r2SCAN meta-GGA run on Ti3Te (space group Pm-3m) finished: enthalpy of formation = -0.33 eV per atom